First-principles data

* the reaction CH3CH(CH3)NCCHNC(CH3)CH3* → CH3CH(CH3)NCCHN* + CH3CCH3* on Co/Si-terminated CoSi(100): optB88-vdW//rev-vdW-DF2 (remark: the same calculation in rev-vdW-DF2 missed its lab check) activation barrier from the adsorbed reactant 1.11 eV, energy of the transition state relative to the gas-phase reactant -2.43 eV
* reaction Rh(C2H4)2(Cp)* → Rh(cyclo[CCHCHCHCH])(C2H4)2* + H* on Rh(111) precovered with 10.2 O per nm², surface cell area 1.57 nm²: RPBE//rev-vdW-DF2 (remark: includes a transfer of charge that depends on the cell, and is probably overstated; the reactant is unbound in this method, so this means little) activation barrier from the adsorbed reactant 0.92 eV
* Al(CH3)2(a) → Al(CH3)(a) + CH3(a), θ-CuAl2(001), Al termination: r²SCAN+rVV10//rev-vdW-DF2 (remark: the same calculation in rev-vdW-DF2 missed its lab check) activation barrier from the adsorbed reactant 0.15 eV
* SiF2* dissociation to SiF* + F* on the Ti5Si3(0001) surface exposing both Si and Ti: optB88-vdW//rev-vdW-DF2 (remark: the same calculation in rev-vdW-DF2 missed its lab check; the program warned about an electronic state; the barrier may be too low, as DFT didn't follow the whole path) activation barrier from the adsorbed reactant 0.55 eV, energy of the transition state relative to the gas-phase reactant -2.11 eV
* fragmentation of adsorbed Ta(CH3O)3 into Ta(CH3O)2 and CH3O adspecies on Si-terminated TaSi2(10-12): r²SCAN+rVV10//rev-vdW-DF2 (remark: the same calculation in rev-vdW-DF2 missed its lab check; the surface itself rearranges; only an estimate, as no saddle converged) activation barrier from the adsorbed reactant 0.76 eV
* fragmentation of adsorbed CH3OH into CH3 and OH adspecies on Si-terminated Mo3Si(110): r²SCAN+rVV10//rev-vdW-DF2 (remark: the same calculation in rev-vdW-DF2 missed its lab check) activation barrier from the adsorbed reactant 1.55 eV, energy of the transition state relative to the gas-phase reactant 0.71 eV
* H2O(ad) → OH(ad) + H(ad) on Al/Ni-terminated NiAl(110) precovered with 10.7 × 10¹⁴ O atoms/cm², surface cell area 0.94 nm²: r²SCAN+rVV10//rev-vdW-DF2 (remark: the same calculation in rev-vdW-DF2 missed its lab check on clean surfaces' barriers; the surface itself rearranges; the barrier may be too high, as the path starts above the reactants' lowest state) activation barrier from the adsorbed reactant 1.04 eV
* surface reaction SiI3CH2CHCH2* → SiI2CH2CHCH2* + I* on the Si-terminated PtSi(011) surface (axes b < a < c): rev-vdW-DF2 (remark: this method missed its lab check; the barrier may be too low, as DFT didn't follow the whole path) activation barrier from the adsorbed reactant 0.34 eV, energy of the transition state relative to the gas-phase reactant -1.69 eV
* dissociation of adsorbed SiCl2 into SiCl* and Cl* on Si-terminated t-WSi2(112) (tetragonal): RPBE//rev-vdW-DF2 activation barrier from the adsorbed reactant 0.32 eV, energy of the transition state relative to the gas-phase reactant -1.15 eV
* scission of surface-bound Ti(NH)Cl3 into surface-bound TiCl3 and NH on the N/Ti termination of TiN(100): rev-vdW-DF2 (remark: this method missed its lab check) activation barrier from the adsorbed reactant 2.50 eV
* elementary step CH3C(O)2N* + * → CH3C(O)N* + O* on Cu(111): r²SCAN+rVV10//rev-vdW-DF2 (remark: the same calculation in rev-vdW-DF2 missed its lab check) activation barrier from the adsorbed reactant 0.08 eV
* reaction Ir(cyclo[CCHCHCHCH])(CO)2* → Ir(CO)2* + cyclo[CCHCHCHCH]* on Si-terminated IrSi(011) (axes b < a < c): rev-vdW-DF2 (remark: this method missed its lab check) activation barrier from the adsorbed reactant 0.78 eV
* the reaction Ta(NH)Cl2* → Ta(NH)Cl* + Cl* on N-terminated ε-TaN(10-11): r²SCAN+rVV10//rev-vdW-DF2 (remark: the same calculation in rev-vdW-DF2 missed its lab check; the barrier may be far too high, as the path may not begin at the reactant's lowest pose) activation barrier from the adsorbed reactant 0.67 eV
* elementary step C2H4* + * → CH2CH* + H* on Ru(0001): optB88-vdW//rev-vdW-DF2 (remark: the same calculation in rev-vdW-DF2 missed its lab check) activation barrier from the adsorbed reactant 0.32 eV, energy of the transition state relative to the gas-phase reactant -0.96 eV
* SiIOCH(CH2N(CH3)2)(CH3)* → SiI* + dmap* on the Ni/Si-terminated NiSi(111) surface, dmap: 1-dimethylamino-2-propoxide: r²SCAN+rVV10//rev-vdW-DF2 (remark: the same calculation in rev-vdW-DF2 missed its lab check; close to its periodic image, so may depend on the cell's size; the barrier may be too low, as DFT didn't follow the whole path) activation barrier from the adsorbed reactant 0.04 eV
* the reaction CH2N* → CH2* + N* on Si-terminated Mo5Si3(110): RPBE//rev-vdW-DF2 activation barrier from the adsorbed reactant 1.41 eV